## (0001)-oriented hexagonal La2O3 with a hydroxylated surface carrying 10.0 OH sites per nm², C atom (in C6H16HfN2; bonded to 3 H and C; one of 2 alike) of the adsorbed product of the step O-H* + O-Hf(NEtMe)3* → (O)2Hf(NEtMe)2* + HNEtMe (earlier: Hf(NEtMe)4 binds at O-H and loses NEtMe as HNEtMe), at a coverage of 0.83/nm²
r2SCAN on r2SCAN+rVV10 geometries results
remark: one of several forms of this termination; the surface is metastable, as it has a lower form; the product may have lower forms; a little less sure, as it converged slowly
Bader charge of C with the core hole (hole charge included): -1.08 e
screening electrons gained by the adsorbate with the core hole (Bader count, which overstates charge transfer): 0.11

## bare (110) face of NiAl, C atom (in CH3; bonded to 3 H, and to Al and 2 Ni of the surface) of reacted ZnMe2 (split into CH3Zn (on Al and Ni) and CH3 (on Al and Ni)), at a coverage of 1.08/nm²
r2SCAN on r2SCAN+rVV10 geometries results
remark: other products may be lower
Bader atomic charge q(C) in the electronic ground state: -0.69 e
Bader charge of C with the core hole (hole charge included): -1.35 e
screening electrons gained by the adsorbate with the core hole (Bader count, which overstates charge transfer): 0.58